Computed values

LAK with a full core hole on r²SCAN geometries gives an O atom (neighbours Ga at 1.90 Å (which has 4 O), In at 2.08 Å (7 O), In at 2.16 Å (6 O), In at 2.39 Å (6 O)) in amorphous oxide of In and Ga in the atomic ratio 3:1 (sample 8, generated by quenching, no defect introduced, smeared by 1 eV, energy axis anchored to the peak position measured for ZnO) (remark: such values missed their lab check; a learned potential made the glass) an onset of the O K-edge absorption (where the cross-section reaches 0.25 Mb) of 532.46 eV, a centroid of the O K-edge absorption (over 528 to 548 eV) of 538.25 eV, a peak energy of the O K-edge absorption (1st of 2 peaks) of 534.4 eV and a peak energy of the O K-edge absorption (2nd of 2 peaks) of 537.1 eV.
r²SCAN with half a core hole predicts that an O atom (neighbours Ga at 1.83 Å (which has 5 O), Ga at 1.84 Å (4 O), Zn at 2.01 Å (5 O)) in amorphous oxide of Ga and Zn in the atomic ratio 5:1 (sample 8, generated by quenching, no defect introduced, smeared by 1 eV, energy axis anchored to the peak position measured for ZnO) (remark: such values missed their lab check; a learned potential made the glass) has an onset of the O K-edge absorption (where the cross-section reaches 0.25 Mb) of 532.73 eV, a centroid of the O K-edge absorption (over 528 to 548 eV) of 539.40 eV, a peak energy of the O K-edge absorption (1st of 3 peaks) of 534.5 eV, a peak energy of the O K-edge absorption (2nd of 3 peaks) of 538.4 eV and a peak energy of the O K-edge absorption (3rd of 3 peaks) of 546.2 eV.
LAK with a full core hole on r²SCAN geometries predicts that an O atom (neighbours Ga at 1.83 Å (which has 4 O), Zn at 1.98 Å (5 O), Zn at 2.02 Å (4 O), In at 2.24 Å (6 O); 2.24 Å from the defect) at an O vacancy (charge +2; the missing O was bonded to 2 Ga and 2 Zn; nearest metals Ga at 2.1 Å, Zn at 2.2 Å, Zn at 2.3 Å, Ga at 2.4 Å and In at 3.4 Å) in amorphous InGaZnO4 (cooled at 3 K/ps) (1 eV broadening, energy scale calibrated to ZnO's measured peak) (remark: such values missed their lab check; a learned potential made the glass) has an onset of the O K-edge absorption (where the cross-section reaches 0.25 Mb) of 531.88 eV, a centroid of the O K-edge absorption (over 528 to 548 eV) of 539.07 eV, a peak energy of the O K-edge absorption (1st of 4 peaks) of 534.5 eV, a peak energy of the O K-edge absorption (2nd of 4 peaks) of 536.2 eV, a peak energy of the O K-edge absorption (3rd of 4 peaks) of 537.8 eV and a peak energy of the O K-edge absorption (4th of 4 peaks) of 540.6 eV.
LAK with a full core hole on r²SCAN geometries predicts that an O atom (neighbours Zn at 1.91 Å (which has 4 O), Zn at 1.94 Å (4 O), Zn at 1.95 Å (4 O), Zn at 2.11 Å (4 O)) in amorphous oxide of In and Zn in the atomic ratio 1:5 (sample 4, generated by quenching, no defect introduced, smeared by 1 eV, energy axis anchored to the peak position measured for ZnO) (remark: such values missed their lab check; a learned potential made the glass) has an onset of the O K-edge absorption (where the cross-section reaches 0.25 Mb) of 531.93 eV, a centroid of the O K-edge absorption (over 528 to 548 eV) of 538.49 eV and a peak energy of the O K-edge absorption (the only peak) of 537.4 eV.
r²SCAN with half a core hole predicts that an O atom (neighbours Zn at 2.05 Å (which has 4 O), In at 2.09 Å (6 O), In at 2.09 Å (6 O), In at 2.19 Å (6 O)) in amorphous oxide of In and Zn in the atomic ratio 5:1 (sample 2, generated by quenching, no defect introduced, smeared by 1 eV, energy axis anchored to the peak position measured for ZnO) (remark: such values missed their lab check; a learned potential made the glass) has an onset of the O K-edge absorption (where the cross-section reaches 0.25 Mb) of 531.60 eV, a centroid of the O K-edge absorption (over 528 to 548 eV) of 538.91 eV, a peak energy of the O K-edge absorption (1st of 3 peaks) of 533.2 eV, a peak energy of the O K-edge absorption (2nd of 3 peaks) of 536.8 eV and a peak energy of the O K-edge absorption (3rd of 3 peaks) of 540.7 eV.
LAK with a full core hole on r²SCAN geometries predicts that an O atom (neighbours Zn at 1.91 Å (which has 4 O), Zn at 1.96 Å (4 O), Zn at 2.00 Å (4 O), In at 2.18 Å (5 O)) in amorphous oxide of In and Zn in the atomic ratio 1:2 (sample 1, generated by quenching, no defect introduced, smeared by 1 eV, energy axis anchored to the peak position measured for ZnO) (remark: such values missed their lab check; a learned potential made the glass) has an onset of the O K-edge absorption (where the cross-section reaches 0.25 Mb) of 531.97 eV, a centroid of the O K-edge absorption (over 528 to 548 eV) of 538.57 eV, a peak energy of the O K-edge absorption (1st of 2 peaks) of 534.6 eV and a peak energy of the O K-edge absorption (2nd of 2 peaks) of 536.8 eV.
LAK with a full core hole on r²SCAN geometries predicts that an O atom (neighbours Ga at 1.92 Å (which has 5 O), Zn at 2.07 Å (4 O), In at 2.12 Å (4 O), Zn at 2.25 Å (5 O); 3.31 Å from the defect) at an O vacancy (charge 0; the missing O was bonded to 3 In; nearest metals In at 1.9 Å, In at 1.9 Å, In at 2.3 Å, Zn at 3.5 Å and Zn at 3.5 Å) in amorphous In-Ga-Zn-O (In:Ga:Zn = 3:1:2) (spectrum broadened by 1 eV, photon energies calibrated using the experimental ZnO peak) (remark: such values missed their lab check; a learned potential made the glass) has an onset of the O K-edge absorption (where the cross-section reaches 0.25 Mb) of 531.28 eV, a centroid of the O K-edge absorption (over 528 to 548 eV) of 538.20 eV, a peak energy of the O K-edge absorption (1st of 4 peaks) of 531.7 eV, a peak energy of the O K-edge absorption (2nd of 4 peaks) of 535.1 eV, a peak energy of the O K-edge absorption (3rd of 4 peaks) of 539.9 eV and a peak energy of the O K-edge absorption (4th of 4 peaks) of 546.4 eV.
r²SCAN with a full core hole gives the mean spectrum of 8 random O atoms in amorphous In-Ga-Zn-O (In:Ga:Zn = 1:2:1) (sample 5, generated by quenching, no defect introduced, smeared by 1 eV, energy axis anchored to the peak position measured for ZnO) (remark: such values missed their lab check; a learned potential made the glass) an onset of the O K-edge absorption (where the cross-section reaches 0.25 Mb) of 532.34 eV, a centroid of the O K-edge absorption (over 528 to 548 eV) of 538.74 eV and a peak energy of the O K-edge absorption (the only peak) of 534.5 eV.
r²SCAN with half a core hole predicts that an O atom (neighbours Ga at 1.86 Å (which has 5 O), Ga at 1.89 Å (6 O), Ga at 1.94 Å (5 O)) in amorphous oxide of In and Ga in the atomic ratio 1:2 (sample 2, generated by quenching, no defect introduced, smeared by 1 eV, energy axis anchored to the peak position measured for ZnO) (remark: such values missed their lab check; a learned potential made the glass) has an onset of the O K-edge absorption (where the cross-section reaches 0.25 Mb) of 533.05 eV, a centroid of the O K-edge absorption (over 528 to 548 eV) of 539.38 eV, a peak energy of the O K-edge absorption (1st of 2 peaks) of 534.5 eV and a peak energy of the O K-edge absorption (2nd of 2 peaks) of 540.9 eV.
LAK with a full core hole on r²SCAN geometries predicts that an O atom (neighbours Ga at 1.86 Å (which has 5 O), Ga at 2.05 Å (5 O), In at 2.13 Å (5 O); 1.92 Å from the defect) at an O vacancy (charge +2; the missing O was bonded to 3 Ga; nearest metals Ga at 1.8 Å, Ga at 2.1 Å, Ga at 2.3 Å, In at 2.8 Å and Ga at 3.3 Å) in amorphous In-Ga-Zn oxide (In:Ga:Zn = 1:4:1) (1 eV broadening, energy scale calibrated to ZnO's measured peak) (remark: such values missed their lab check; a learned potential made the glass; includes a lasting rearrangement of the glass) has an onset of the O K-edge absorption (where the cross-section reaches 0.25 Mb) of 531.75 eV, a centroid of the O K-edge absorption (over 528 to 548 eV) of 538.51 eV, a peak energy of the O K-edge absorption (1st of 3 peaks) of 534.5 eV, a peak energy of the O K-edge absorption (2nd of 3 peaks) of 539.2 eV and a peak energy of the O K-edge absorption (3rd of 3 peaks) of 547.4 eV.
r²SCAN with half a core hole gives an O atom (neighbours Zn at 1.97 Å (which has 4 O), Zn at 2.05 Å (6 O), In at 2.08 Å (6 O), In at 2.09 Å (5 O)) in amorphous In-Ga-Zn-O (In:Ga:Zn = 2:3:1) (sample 1, generated by quenching, no defect introduced, smeared by 1 eV, energy axis anchored to the peak position measured for ZnO) (remark: such values missed their lab check; a learned potential made the glass) an onset of the O K-edge absorption (where the cross-section reaches 0.25 Mb) of 531.92 eV, a centroid of the O K-edge absorption (over 528 to 548 eV) of 539.04 eV, a peak energy of the O K-edge absorption (1st of 3 peaks) of 536.5 eV, a peak energy of the O K-edge absorption (2nd of 3 peaks) of 539.2 eV and a peak energy of the O K-edge absorption (3rd of 3 peaks) of 546.2 eV.
LAK with a full core hole on r²SCAN geometries gives an O atom (neighbours Ga at 1.85 Å (which has 4 O), Zn at 2.07 Å (5 O), In at 2.12 Å (4 O); 3.01 Å from the defect) at an O vacancy (charge 0; the missing O was bonded to 3 In and 1 Ga; nearest metals Ga at 1.7 Å, In at 1.9 Å, In at 2.4 Å, In at 2.9 Å and In at 3.5 Å) in amorphous In-Ga-Zn-O (In:Ga:Zn = 10:1:1) (spectrum broadened by 1 eV, photon energies calibrated using the experimental ZnO peak) (remark: such values missed their lab check; a learned potential made the glass) an onset of the O K-edge absorption (where the cross-section reaches 0.25 Mb) of 531.46 eV, a centroid of the O K-edge absorption (over 528 to 548 eV) of 538.43 eV, a peak energy of the O K-edge absorption (1st of 4 peaks) of 533.1 eV, a peak energy of the O K-edge absorption (2nd of 4 peaks) of 534.8 eV, a peak energy of the O K-edge absorption (3rd of 4 peaks) of 537.1 eV and a peak energy of the O K-edge absorption (4th of 4 peaks) of 545.0 eV.
r²SCAN with half a core hole predicts that an O atom (neighbours In at 2.09 Å (which has 5 O), In at 2.10 Å (5 O), Zn at 2.11 Å (5 O), In at 2.20 Å (5 O)) in amorphous oxide of In and Zn in the atomic ratio 2:1 (sample 3, generated by quenching, no defect introduced, smeared by 1 eV, energy axis anchored to the peak position measured for ZnO) (remark: such values missed their lab check; a learned potential made the glass) has an onset of the O K-edge absorption (where the cross-section reaches 0.25 Mb) of 531.46 eV, a centroid of the O K-edge absorption (over 528 to 548 eV) of 538.34 eV, a peak energy of the O K-edge absorption (1st of 2 peaks) of 533.7 eV and a peak energy of the O K-edge absorption (2nd of 2 peaks) of 536.5 eV.
r²SCAN with a full core hole predicts that an O atom (neighbours Ga at 1.88 Å (which has 4 O), Zn at 1.91 Å (4 O), Zn at 2.04 Å (5 O), Zn at 2.12 Å (5 O)) in amorphous oxide of Ga and Zn in the atomic ratio 1:5 (sample 3, generated by quenching, no defect introduced, smeared by 1 eV, energy axis anchored to the peak position measured for ZnO) (remark: such values missed their lab check; a learned potential made the glass) has an onset of the O K-edge absorption (where the cross-section reaches 0.25 Mb) of 532.34 eV, a centroid of the O K-edge absorption (over 528 to 548 eV) of 538.68 eV and a peak energy of the O K-edge absorption (the only peak) of 535.4 eV.
LAK with a full core hole on r²SCAN geometries gives an O atom (neighbours Ga at 1.85 Å (which has 4 O), In at 2.10 Å (5 O), In at 2.18 Å (6 O); 3.98 Å from the defect) at an O vacancy (charge +2; the missing O was bonded to 3 Ga; nearest metals Ga at 2.0 Å, Ga at 2.2 Å, Ga at 2.3 Å, Ga at 3.2 Å and In at 3.5 Å) in amorphous In-Ga oxide (In:Ga = 1:1) (1 eV broadening, energy scale calibrated to ZnO's measured peak) (remark: such values missed their lab check; a learned potential made the glass) an onset of the O K-edge absorption (where the cross-section reaches 0.25 Mb) of 531.44 eV, a centroid of the O K-edge absorption (over 528 to 548 eV) of 538.32 eV, a peak energy of the O K-edge absorption (1st of 3 peaks) of 532.8 eV, a peak energy of the O K-edge absorption (2nd of 3 peaks) of 537.4 eV and a peak energy of the O K-edge absorption (3rd of 3 peaks) of 544.2 eV.
LAK with a full core hole on r²SCAN geometries predicts that an O atom (neighbours In at 2.15 Å (which has 6 O), In at 2.18 Å (6 O), In at 2.22 Å (6 O), In at 2.28 Å (5 O)) in amorphous In-Ga-Zn-O (In:Ga:Zn = 2:1:3) (sample 3, generated by quenching, no defect introduced, smeared by 1 eV, energy axis anchored to the peak position measured for ZnO) (remark: such values missed their lab check; a learned potential made the glass) has an onset of the O K-edge absorption (where the cross-section reaches 0.25 Mb) of 531.66 eV, a centroid of the O K-edge absorption (over 528 to 548 eV) of 538.38 eV, a peak energy of the O K-edge absorption (1st of 5 peaks) of 533.1 eV, a peak energy of the O K-edge absorption (2nd of 5 peaks) of 535.2 eV, a peak energy of the O K-edge absorption (3rd of 5 peaks) of 537.9 eV and a peak energy of the O K-edge absorption (4th of 5 peaks) of 540.2 eV.